Calculated properties

Compound, System, Functional, Remark, Result
"HfO2 (amorphous, 6.7 surface OH per nm²)", "C atom (in C9H17N2Zr; bonded to H, 2 C and Zr; one of 5 alike) of the adsorbed product of the step O-H* + ZrCp(NMe2)3 → O-Zr(C5H5)(NMe2)2* + HNMe2, surface coverage 0.84 nm⁻²", HSE06 ΔSCF on r2SCAN+rVV10 geometries, "not checked against measurements; one small patch, and a learned potential made the glass; the product may have lower forms", "C 1s CLS vs. gaseous ZrCp(NMe2)3 (C bonded to H, 2 C and Zr) -0.91 eV"
"dried amorphous SiO2, with strained, exposed Si and 1.4 free OH per nm²", "C atom (bonded to 3 H and C; one of 4 alike) of intact adsorbed Si(OEt)4, coverage 0.69 per nm²", HSE06 ΔSCF on r2SCAN+rVV10 geometries, "not checked against measurements; one small patch, and a learned potential made the glass; the surface is metastable, as it has a lower form; at best metastable, as a reacted form is lower", core-level C 1s binding-energy shift relative to C bonded to 3 H and C in gaseous Si(OEt)4 0.57 eV